Crystal & Symmetry & Case & Functional & Remark & Result \\
\hline
NiAl & Pm-3m, No. 221 & manganese replacing aluminum & RPBE & not checked against measurements & formation energy relative to that of Mn's most stable site (extreme Ni-rich limit, where a native defect costs no energy) 0.00 eV; formation energy relative to that of Mn's most stable site (extreme Al-rich limit, where a native defect costs no energy) 0.59 eV; formation energy relative to that of Mn's most stable site (chemical potentials midway between their two extremes) 0.00 eV \\
Al3Sc & Pm-3m, No. 221 & manganese replacing scandium & PBEsol & not checked against measurements & formation energy relative to that of Mn's most stable site (extreme Al-rich limit, where a native defect costs no energy) 0.00 eV; formation energy relative to that of Mn's most stable site (extreme Sc-rich limit, where a native defect costs no energy) 2.15 eV; formation energy relative to that of Mn's most stable site (chemical potentials midway between their two extremes) 0.46 eV \\
CoSi2 & Fm-3m, No. 225 & manganese replacing silicon & RPBE & not checked against measurements; it's magnetic in only some functionals & formation energy relative to that of Mn's most stable site (extreme Co-rich limit, where a native defect costs no energy) 1.01 eV; formation energy relative to that of Mn's most stable site (extreme Si-rich limit, where a native defect costs no energy) 1.46 eV; formation energy relative to that of Mn's most stable site (chemical potentials midway between their two extremes) 1.24 eV \\